According to r²SCAN, Cs2S2O3·H2O (No. 12) has a highest phonon frequency of 3543 cm-1, a highest longitudinal phonon frequency at gamma of 3535 cm-1, a mean phonon frequency of 594 cm-1, a Debye temperature of the mean phonon frequency of 1139 K, a widest phonon gap of 1797 cm-1 and a zero point energy of 110.4 meV/atom.
At the r²SCAN level, SrMg2Ga2N4 (Cm) shows a highest phonon frequency of 742 cm-1, a highest longitudinal phonon frequency at gamma of 737 cm-1, a mean phonon frequency of 361 cm-1, a Debye temperature of the mean phonon frequency of 693 K, a widest phonon gap of 7 cm-1 and a zero point energy of 67.2 meV/atom.
According to r²SCAN, Ba3NF3 (No. 11) has a highest phonon frequency of 423 cm-1, a highest longitudinal phonon frequency at gamma of 421 cm-1, a mean phonon frequency of 162 cm-1, a Debye temperature of the mean phonon frequency of 311 K, a widest phonon gap of 0 cm-1 and a zero point energy of 30.1 meV/atom.
According to r2SCAN+rVV10, GdScBr6 (No. 5) has a highest phonon frequency of 278 cm-1, a highest longitudinal phonon frequency at gamma of 278 cm-1, a mean phonon frequency of 119 cm-1, a Debye temperature of the mean phonon frequency of 228 K, a widest phonon gap of 48 cm-1 and a zero point energy of 22.1 meV/atom.
According to r2SCAN+rVV10, PtTe2F (No. 12) has a highest phonon frequency of 420 cm-1, a highest longitudinal phonon frequency at gamma of 420 cm-1, a mean phonon frequency of 150 cm-1, a Debye temperature of the mean phonon frequency of 288 K, a widest phonon gap of 139 cm-1 and a zero point energy of 27.9 meV/atom.
At the r2SCAN+rVV10 level, AsP5 (No. 8) shows a highest phonon frequency of 483 cm-1, a highest longitudinal phonon frequency at gamma of 479 cm-1, a mean phonon frequency of 267 cm-1, a Debye temperature of the mean phonon frequency of 513 K, a widest phonon gap of 76 cm-1 and a zero point energy of 49.7 meV/atom.
According to r2SCAN+U, Ca3Mo2Si3O12 (No. 230) has a highest phonon frequency of 1000 cm-1, a mean phonon frequency of 438 cm-1, a Debye temperature of the mean phonon frequency of 840 K, a widest phonon gap of 198 cm-1, a zero point energy of 81.4 meV/atom and an isochoric specific heat at 298 K of 0.589 J/(g K).
According to r2SCAN+rVV10, ordered BaTe0.75Se0.25 (No. 65) has a highest phonon frequency of 150 cm-1, a highest longitudinal phonon frequency at gamma of 150 cm-1, a mean phonon frequency of 85 cm-1, a Debye temperature of the mean phonon frequency of 163 K, a widest phonon gap of 0 cm-1 and a zero point energy of 15.8 meV/atom.
At the r²SCAN level, SrC2O2N2 (No. 161) shows a highest phonon frequency of 1601 cm-1, a highest longitudinal phonon frequency at gamma of 1601 cm-1, a mean phonon frequency of 647 cm-1, a Debye temperature of the mean phonon frequency of 1241 K, a widest phonon gap of 146 cm-1 and a zero point energy of 120.3 meV/atom.
At the r²SCAN level, SrTiIrO6 (No. 149) shows a highest phonon frequency of 715 cm-1, a mean phonon frequency of 353 cm-1, a Debye temperature of the mean phonon frequency of 677 K, a widest phonon gap of 55 cm-1, a zero point energy of 65.6 meV/atom and an isochoric specific heat at 298 K of 0.404 J/(g K).
According to r²SCAN, Ca6Cu2Sn7 (No. 12) has a highest phonon frequency of 196 cm-1, a mean phonon frequency of 125 cm-1, a Debye temperature of the mean phonon frequency of 239 K, a widest phonon gap of 0 cm-1, a zero point energy of 23.2 meV/atom and an isochoric specific heat at 298 K of 0.302 J/(g K).
At the r²SCAN level, MnRh2Te2Se2 (No. 12) (remark: may be too low, without LO-TO splitting) shows a highest phonon frequency of 220 cm-1.
According to r²SCAN, Sr2Si5N8 (No. 31) has a highest phonon frequency of 1182 cm-1, a highest longitudinal phonon frequency at gamma of 1182 cm-1, a mean phonon frequency of 526 cm-1, a Debye temperature of the mean phonon frequency of 1009 K, a widest phonon gap of 7 cm-1 and a zero point energy of 97.8 meV/atom.
At the r2SCAN+rVV10 level, Al(OH)2Br·2H2O (C2/c) shows a highest phonon frequency of 3756 cm-1, a highest longitudinal phonon frequency at gamma of 3755 cm-1, a mean phonon frequency of 1015 cm-1, a Debye temperature of the mean phonon frequency of 1947 K, a widest phonon gap of 1753 cm-1 and a zero point energy of 188.8 meV/atom.
At the r2SCAN+rVV10 level, AuGe2S2 (No. 12) shows a highest phonon frequency of 411 cm-1.
According to r2SCAN+rVV10, HfSe3 (P21/m) has a highest phonon frequency of 310 cm-1, a highest longitudinal phonon frequency at gamma of 293 cm-1, a mean phonon frequency of 145 cm-1, a Debye temperature of the mean phonon frequency of 278 K, a widest phonon gap of 57 cm-1 and a zero point energy of 27.0 meV/atom.
According to r²SCAN, YbCN3H3 (P63/m) (remark: may be too low, without LO-TO splitting) has a highest phonon frequency of 3410 cm-1.
At the r²SCAN level, 6H-Ba3CeRu2O9 (remark: has imaginary modes; may be too low, without LO-TO splitting) shows a highest phonon frequency of 720 cm-1.
At the r2SCAN+rVV10 level, AgHg2InS4 (No. 121) (remark: may be too low, without LO-TO splitting) shows a highest phonon frequency of 325 cm-1.
At the r²SCAN level, CaAuAs (No. 194) (remark: may be too low, without LO-TO splitting) shows a highest phonon frequency of 228 cm-1.
According to r²SCAN, Sc(H2PO4)3 (No. 161) has a highest phonon frequency of 3508 cm-1, a highest longitudinal phonon frequency at gamma of 3508 cm-1, a mean phonon frequency of 820 cm-1, a Debye temperature of the mean phonon frequency of 1572 K, a widest phonon gap of 2009 cm-1 and a zero point energy of 152.4 meV/atom.
According to r²SCAN, ScIn3S6 (No. 11) has a highest phonon frequency of 361 cm-1, a highest longitudinal phonon frequency at gamma of 361 cm-1, a mean phonon frequency of 192 cm-1, a Debye temperature of the mean phonon frequency of 368 K, a widest phonon gap of 9 cm-1 and a zero point energy of 35.6 meV/atom.
According to r²SCAN, Na3RhCl6 (No. 163) has a highest phonon frequency of 325 cm-1, a highest longitudinal phonon frequency at gamma of 325 cm-1, a mean phonon frequency of 172 cm-1, a Debye temperature of the mean phonon frequency of 330 K, a widest phonon gap of 54 cm-1 and a zero point energy of 32.0 meV/atom.
At the r²SCAN level, NaLi3GeO4 (No. 88) shows a highest phonon frequency of 830 cm-1, a highest longitudinal phonon frequency at gamma of 830 cm-1, a mean phonon frequency of 386 cm-1, a Debye temperature of the mean phonon frequency of 741 K, a widest phonon gap of 112 cm-1 and a zero point energy of 71.9 meV/atom.
According to r2SCAN+U, MgCoCr4O8 (No. 216) has a highest phonon frequency of 703 cm-1, a highest longitudinal phonon frequency at gamma of 703 cm-1, a mean phonon frequency of 414 cm-1, a Debye temperature of the mean phonon frequency of 793 K, a widest phonon gap of 33 cm-1 and a zero point energy of 76.9 meV/atom.
According to r²SCAN, Hf5Te4 (No. 87) has a highest phonon frequency of 187 cm-1, a mean phonon frequency of 120 cm-1, a Debye temperature of the mean phonon frequency of 230 K, a widest phonon gap of 0 cm-1, a zero point energy of 22.3 meV/atom and an isochoric specific heat at 298 K of 0.155 J/(g K).
At the r²SCAN level, cubic perovskite CsHgF3 shows a highest phonon frequency of 443 cm-1, a highest longitudinal phonon frequency at gamma of 412 cm-1, a mean phonon frequency of 137 cm-1, a Debye temperature of the mean phonon frequency of 264 K, a widest phonon gap of 19 cm-1 and a zero point energy of 25.6 meV/atom.
According to r2SCAN+rVV10, ordered CuGa0.5Al0.5Te2 (No. 121) has a highest phonon frequency of 333 cm-1, a highest longitudinal phonon frequency at gamma of 333 cm-1, a mean phonon frequency of 147 cm-1, a Debye temperature of the mean phonon frequency of 282 K, a widest phonon gap of 77 cm-1 and a zero point energy of 27.3 meV/atom.
At the r²SCAN level, B2 CoGa shows a highest phonon frequency of 288 cm-1, a mean phonon frequency of 194 cm-1, a Debye temperature of the mean phonon frequency of 373 K, a widest phonon gap of 0 cm-1, a zero point energy of 36.1 meV/atom and an isochoric specific heat at 298 K of 0.359 J/(g K).
According to r2SCAN+U, InV(PO4)2 (No. 12) has a highest phonon frequency of 1175 cm-1, a highest longitudinal phonon frequency at gamma of 1169 cm-1, a mean phonon frequency of 495 cm-1, a Debye temperature of the mean phonon frequency of 950 K, a widest phonon gap of 188 cm-1 and a zero point energy of 92.1 meV/atom.
According to r²SCAN, K2ZrO3 (No. 62) has a highest phonon frequency of 759 cm-1, a highest longitudinal phonon frequency at gamma of 759 cm-1, a mean phonon frequency of 271 cm-1, a Debye temperature of the mean phonon frequency of 519 K, a widest phonon gap of 49 cm-1 and a zero point energy of 50.3 meV/atom.
At the r²SCAN level, HfCuSiAs (No. 129) shows a highest phonon frequency of 350 cm-1, a mean phonon frequency of 187 cm-1, a Debye temperature of the mean phonon frequency of 360 K, a widest phonon gap of 0 cm-1, a zero point energy of 34.9 meV/atom and an isochoric specific heat at 298 K of 0.267 J/(g K).